First-principles data

We ran DFT-r2SCAN on AgPt2O5 (space group C2/c) and found that its net spin moment is 0.00 μ_B/atom.
We ran DFT-r2SCAN on W2FeB2 (space group P4/mbm) and found that its net spin moment is 0.00 μ_B/atom.
We ran DFT-HSE06 on LaYO2(C2O4) (space group Cm) and found that its net spin moment is 0.00 μ_B/atom.
When Lu5Os3Ir8B2 (space group P3m1) is calculated with DFT-r2SCAN (remark: the magnetic order is undecided), the net spin moment is 0.00 μ_B/atom.
We ran DFT-PBE on Fe3Co4S (space group Im-3m) and found that its net spin moment is 1.88 μ_B/atom.
When AlSi4C4N (space group P3m1) is calculated with HSEsol, the net spin moment is 0.00 μ_B/atom.
We ran DFT-r2SCAN on Rh3Sn2Ge2 (space group I213) and found that its net spin moment is 0.00 μ_B/atom.
We ran r2SCAN0 on CsBe2F5 (space group P4132) and found that its net spin moment is 0.00 μ_B/atom.
We ran r2SCAN+rVV10 on Ca5Ni13Ga2 (space group P-3m1) (remark: the magnetic order is undecided) and found that its net spin moment is 0.14 μ_B/atom.
We ran HSE06+D3 on YHBr2 (space group P63/mmc) and found that its net spin moment is 0.00 μ_B/atom.
When Tl3TiOBr5 (space group P1) is calculated with r2SCAN+rVV10, the net spin moment is 0.00 μ_B/atom.
When Gd4Fe9Co5 (space group R-3m) is calculated with DFT-r2SCAN, the net spin moment is 0.00 μ_B/atom.
We ran r2SCAN+rVV10 on H4P3O2Cl7 (space group P1) and found that its net spin moment is 0.00 μ_B/atom.
When LiCu3Ni4O8 (space group C2/m) is calculated with DFT-r2SCAN (remark: the magnetic order is undecided), the net spin moment is 0.09 μ_B/atom.
We ran DFT-r2SCAN on SrCoN (space group P42/mmc) and found that its net spin moment is 0.00 μ_B/atom.
When La4N2S3 (space group C2/m) is calculated with DFT-PBE, the net spin moment is 0.00 μ_B/atom.
When Nb3As7 (space group Im-3m) is calculated with DFT-r2SCAN, the net spin moment is 0.13 μ_B/atom.
We ran r2SCAN+rVV10 on SmZn9 (space group P6/mmm) (remark: 4f moments left out) and found that its net spin moment is 0.00 μ_B/atom.
We ran r2SCAN+rVV10 on BaLa2O4 (space group Cc) and found that its net spin moment is 0.00 μ_B/atom.
We ran r2SCAN+rVV10 on RhBS2 (space group I-42d) and found that its net spin moment is 0.00 μ_B/atom.
When CeSc2Si2H (space group I4/mmm) is calculated with DFT-r2SCAN, the net spin moment is 0.14 μ_B/atom.
We ran DFT-HSE06 on YB3O6 (space group C2) and found that its net spin moment is 0.00 μ_B/atom.
When MoFeGa6 (space group P41212) is calculated with DFT-r2SCAN, the net spin moment is 0.00 μ_B/atom.
We ran DFT-r2SCAN on Tm6AuSiN2 (space group Fm-3m) (remark: 4f moments left out) and found that its net spin moment is 0.00 μ_B/atom.
When NaGeO2(OH) (space group P21) is calculated with r2SCAN+rVV10, the net spin moment is 0.00 μ_B/atom.
When NaMnGa2As (space group P4/nmm) is calculated with DFT-r2SCAN, the net spin moment is 0.00 μ_B/atom.
When V2OsB2 (space group P4/mbm) is calculated with DFT-r2SCAN, the net spin moment is 0.00 μ_B/atom.
We ran DFT-r2SCAN on K2InBrF4 (space group P4/mmm) and found that its net spin moment is 0.00 μ_B/atom.
When MgThO3 (space group Pnma) is calculated with DFT-PBE, the net spin moment is 0.00 μ_B/atom.
When HfCo6Ge6 (space group P6/mmm) is calculated with DFT-r2SCAN, the net spin moment is 0.00 μ_B/atom.
When ThFe4As2 (space group P42/mnm) is calculated with DFT-r2SCAN, the net spin moment is 1.44 μ_B/atom.
When Ta3Rh4Sn (space group P4/mmm) is calculated with DFT-PBE, the net spin moment is 0.00 μ_B/atom.